First-principles data

At the rev-vdW-DF2 level, solid Pb(Me)4 (molecular crystal, space group Pa-3, 8 formula units per primitive cell) (remark: the crystal has an imaginary mode) shows a mean Pb-C bond length of 2.263 Å, a shortest intermolecular H-H contact of 2.33 Å, a shortest intermolecular C-H contact of 2.92 Å and a shortest intermolecular C-C contact of 3.83 Å.